{"compound": "Hf5O2N5", "space_group": "C2/m", "method": "r2SCAN", "stiffness matrix element C46 [GPa]": 3.4}